Calculated properties

- pristine (001) facet of m-HfO₂, Cl atom (in Cl3Ti; bonded to Ti, and to 2 Hf of the surface) of reacted TiCl4 (split into Cl3Ti (on Hf and O) and Cl (on Hf)), areal coverage of 0.95 per square nanometer: HSE06 ΔSCF on r²SCAN+rVV10 geometries (remark: not checked against measurements; the surface is metastable, as it has a lower form; other products may be lower) ΔBE(Cl 2p3/2) vs. Cl bonded to Ti in TiCl₄(g) -0.50 eV
- Si(100)-(2×1), with one NH2 and one H on each dimer, and every NH2 on the same side of the row, Cl atom (bonded to Mo; one of 2 alike) of intact adsorbed MoO2Cl2, coverage 0.85 per nm²: HSE06 ΔSCF on r²SCAN+rVV10 geometries (remark: not checked against measurements; at best metastable, as a reacted form is lower) ΔBE(Cl 2p3/2) vs. Cl bonded to Mo in MoO₂Cl₂(g) -4.02 eV
- (101) face of alpha-cristobalite SiO₂ carrying 4.9 hydroxyls per square nanometre as single silanols, Cl atom (in C2H6ClSi; bonded to Si; accepting 2 H bonds from O) of the adsorbed product of the step O-H* + SiMe3Cl → O-SiMe2Cl* + CH4, areal coverage of 0.61 per square nanometer: r²SCAN ΔSCF on r²SCAN+rVV10 geometries (remark: not checked against measurements; the product may have lower forms) Cl 2p3/2 core-electron binding energy (CEBE) shift referenced to Cl attached to Si in an isolated Si(CH3)3Cl molecule 0.57 eV, initial-state part of the Cl 2p3/2 shift (relative to Cl bonded to Si in gaseous SiMe3Cl) 1.27 eV, final-state (screening) part of the Cl 2p3/2 shift (relative to Cl bonded to Si in gaseous SiMe3Cl) -0.70 eV
- Si0.5Ge0.5(100)-(2×1), with one H on each dimer atom, Cl atom (in Cl2HMoO; bonded to Mo; one of 2 alike) of reacted MoO2Cl2 (split into Cl2HMoO (with H from the slab, on Ge) and O (on Si)), coverage 0.82 per nm²: HSE06 ΔSCF on r²SCAN+rVV10 geometries (remark: not checked against measurements; one random arrangement of the alloy; other products may be lower; less sure, as electrons probably drifted into a level that the hole pulls down) ΔBE(Cl 2p3/2) vs. Cl bonded to Mo in MoO₂Cl₂(g) -2.75 eV
- pristine ruthenium (0001) substrate, Cl atom (bonded to Si; one of 4 alike) of intact adsorbed Si2Cl6, areal coverage of 0.99 per square nanometer: PBEsol ΔSCF on r²SCAN+rVV10 geometries (remark: not checked against measurements; at best metastable, as a reacted form is lower; a charge-transfer final state, so the main line may lie higher) Cl 2p3/2 BE shift (after adding the work function of the surface without adsorbates, reference: Cl attached to Si in Si₂Cl₆ vapor) -0.98 eV
- amorphous Al₂O₃ with 7.2 F atoms/nm², Cl atom (bonded to Si, and to Al of the surface) of intact adsorbed SiMe3Cl, areal coverage of 0.90 per square nanometer: PBEsol ΔSCF on r²SCAN+rVV10 geometries (remark: not checked against measurements; one small patch, and a learned potential made the glass; the surface is metastable, as it has a lower form) Cl 2p3/2 core-electron binding energy (CEBE) shift referenced to Cl attached to Si in an isolated Si(CH3)3Cl molecule 1.10 eV
- bare Mo(110), Cl atom (in Cl4W; bonded to W, and to 2 Mo of the surface) of the adsorbed product of the step WCl5 → WCl4* + Cl*, coverage 0.89 per nm²: r²SCAN ΔSCF on r²SCAN+rVV10 geometries (remark: not checked against measurements; the product may have lower forms) Cl 2p3/2 BE shift (after adding the work function of the surface without adsorbates, reference: Cl attached to H in HCl vapor) -3.53 eV, Cl 2p3/2 initial-state shift vs. H-bound Cl in HCl(g), adsorbate-free surface work function added 0.75 eV, core-hole screening part of the Cl 2p3/2 CLS relative to Cl bonded to H in an isolated HCl molecule, with the pre-adsorption surface work function added to the binding energy -4.28 eV
- clean amorphous InGaZnO₄, Cl atom (bonded to Si, and to Zn of the surface) of intact adsorbed Si2Cl6, areal coverage of 0.86 per square nanometer: r²SCAN ΔSCF on r²SCAN+rVV10 geometries (remark: not checked against measurements; one small patch, and a learned potential made the glass; at best metastable, as a reacted form is lower) ΔBE(Cl 2p3/2) vs. Cl bonded to Si in Si₂Cl₆(g) -0.59 eV, initial-state part of BE(Cl 2p3/2) − BE(2p3/2 of Si-bonded Cl in Si₂Cl₆ gas) 0.92 eV, final-state term of ΔBE(Cl 2p3/2) vs. gas-phase Si₂Cl₆ (reference Cl bonded to Si) -1.51 eV
- bare NiSi (010) substrate (Pnma axes, b < a, c), Cl atom (in Cl3Si; bonded to Si, and to Ni of the surface) of reacted SiCl4 (split into Cl3Si (on Ni and Si) and Cl (on Si)), areal coverage of 0.89 per square nanometer: PBEsol ΔSCF on r²SCAN+rVV10 geometries (remark: not checked against measurements; the thin slab distorts; the surface is metastable, as it has a lower form; other products may be lower) Cl 2p3/2 BE shift (after adding the work function of the surface without adsorbates, reference: Cl attached to Si in SiCl₄ vapor) -2.45 eV
- pristine tungsten (110) substrate, Cl atom (in Cl3Mo; bonded to Mo, and to 3 W of the surface) of the adsorbed product of the step MoCl4* → MoCl3* + Cl* (earlier: MoCl5 dissociates at its bond to Cl), areal coverage of 0.88 per square nanometer: r²SCAN ΔSCF on r²SCAN+rVV10 geometries (remark: not checked against measurements; the product may have lower forms) Cl 2p3/2 BE shift (after adding the work function of the surface without adsorbates, reference: Cl attached to H in HCl vapor) -2.59 eV, Cl 2p3/2 initial-state shift vs. H-bound Cl in HCl(g), adsorbate-free surface work function added 1.91 eV, core-hole screening part of the Cl 2p3/2 CLS relative to Cl bonded to H in an isolated HCl molecule, with the pre-adsorption surface work function added to the binding energy -4.50 eV
- pristine copper (111) substrate, Cl atom (bonded to Zr, and to Cu of the surface; one of 4 alike) of intact adsorbed ZrCl4, areal coverage of 1.14 per square nanometer: RPBE ΔSCF on r²SCAN+rVV10 geometries (remark: not checked against measurements) Cl 2p3/2 BE shift (after adding the work function of the surface without adsorbates, reference: Cl attached to Zr in ZrCl₄ vapor) -2.83 eV
- Si-terminated bare CoSi₂(111) surface (outermost trilayer Si-Co-Si), Cl atom (bonded to Si and Co of the surface) of reacted GeCl4 (split into Cl3Ge (on Co and Si) and Cl (on Co and Si)), areal coverage of 0.91 per square nanometer: PBEsol ΔSCF on r²SCAN+rVV10 geometries (remark: not checked against measurements; other products may be lower) Cl 2p3/2 BE shift (after adding the work function of the surface without adsorbates, reference: Cl attached to Ge in GeCl₄ vapor) -2.41 eV
- AlN(0001) slab with three F adatoms per four first-layer Al atoms, Cl atom (bonded to Hf; one of 2 alike) of intact adsorbed HfCl4, areal coverage of 1.00 per square nanometer: r²SCAN ΔSCF on r²SCAN+rVV10 geometries (remark: not checked against measurements; the slab has an unscreened polarization field; a bond of the surface opens) ΔBE(Cl 2p3/2) vs. Cl bonded to Hf in HfCl₄(g) -1.32 eV, initial-state part of BE(Cl 2p3/2) − BE(2p3/2 of Hf-bonded Cl in HfCl₄ gas) -0.35 eV, final-state term of ΔBE(Cl 2p3/2) vs. gas-phase HfCl₄ (reference Cl bonded to Hf) -0.97 eV
- pristine cobalt (0001) substrate, Cl atom (in Cl2MoO; bonded to Mo) of reacted MoOCl4 (split into Cl2MoO (on Co) and 2 × Cl (on Co)), areal coverage of 1.19 per square nanometer: r²SCAN ΔSCF on r²SCAN+rVV10 geometries (remark: not checked against measurements; other products may be lower) Cl 2p3/2 BE shift (after adding the work function of the surface without adsorbates, reference: Cl attached to Mo in MoOCl₄ vapor) -2.57 eV, Cl 2p3/2 initial-state shift vs. Mo-bound Cl in MoOCl₄(g), adsorbate-free surface work function added -0.46 eV, core-hole screening part of the Cl 2p3/2 CLS relative to Cl bonded to Mo in an isolated MoOCl₄ molecule, with the pre-adsorption surface work function added to the binding energy -2.11 eV
- pristine rhodium (111) substrate, Cl atom (bonded to Nb) of intact adsorbed NbCl5, areal coverage of 1.01 per square nanometer: RPBE ΔSCF on r²SCAN+rVV10 geometries (remark: not checked against measurements; at best metastable, as a reacted form is lower; a charge-transfer final state, so the main line may lie higher) ΔE_B(Cl 2p3/2) vs. NbCl₅(g) (Cl bound to Nb, 2.27 Å from its heavy neighbor) after adding the work function Φ of the adsorbate-free surface -3.46 eV
- clean RuAl(110), Cl atom (in Cl2Sn; bonded to Sn, and to Ru of the surface) of reacted SnCl4 (split into Cl2Sn (on Ru) and 2 × Cl (on Al and Ru)), areal coverage of 1.00 per square nanometer: PBEsol ΔSCF on r²SCAN+rVV10 geometries (remark: not checked against measurements; other products may be lower) Cl 2p3/2 BE shift (after adding the work function of the surface without adsorbates, reference: Cl attached to Sn in SnCl₄ vapor) -3.04 eV
- Ir(111) with one fcc-bound O atom per four top-layer Ir atoms (2×2 periodicity), Cl atom (bonded to Ta; Cl-Ta 2.28 Å; one of 2 alike) of intact adsorbed TaCl5, areal coverage of 0.98 per square nanometer: PBEsol ΔSCF on r²SCAN+rVV10 geometries (remark: not checked against measurements; at best metastable, as a reacted form is lower; a bond of the surface opens) ΔE_B(Cl 2p3/2) vs. TaCl₅(g) (Cl bound to Ta, 2.32 Å from its heavy neighbor) after adding the work function Φ of the adsorbate-free surface -1.61 eV
- bare Ge(100), with buckled dimers (p(2×2)), Cl atom (in Cl3Si; bonded to Si; one of 3 alike) of reacted SiCl4 (split into Cl3Si (on Ge) and Cl (on Ge)), coverage 0.78 per nm²: r²SCAN ΔSCF on r²SCAN+rVV10 geometries (remark: not checked against measurements; other products may be lower) ΔBE(Cl 2p3/2) vs. Cl bonded to Si in SiCl₄(g) -2.16 eV, initial-state part of BE(Cl 2p3/2) − BE(2p3/2 of Si-bonded Cl in SiCl₄ gas) -0.38 eV, final-state term of ΔBE(Cl 2p3/2) vs. gas-phase SiCl₄ (reference Cl bonded to Si) -1.78 eV
- clean NiAl(110), Cl atom (bonded to 2 Al and Ni of the surface) of reacted SOCl2 (split into OS (on Al and Ni) and 2 × Cl (on Al and Ni)), areal coverage of 1.08 per square nanometer: PBEsol ΔSCF on r²SCAN+rVV10 geometries (remark: not checked against measurements; other products may be lower) Cl 2p3/2 BE shift (after adding the work function of the surface without adsorbates, reference: Cl attached to S in SOCl₂ vapor) -2.79 eV
- pristine (1̄11) facet of m-ZrO₂, Cl atom (bonded to 2 Zr of the surface; one of 2 alike) of the adsorbed product of the step HfCl3* → HfCl2* + Cl* (earlier: HfCl4 dissociates at its bond to Cl), areal coverage of 0.75 per square nanometer: HSE06 ΔSCF on r²SCAN+rVV10 geometries (remark: not checked against measurements; the product may have lower forms) ΔBE(Cl 2p3/2) vs. Cl bonded to Hf in HfCl₄(g) -2.95 eV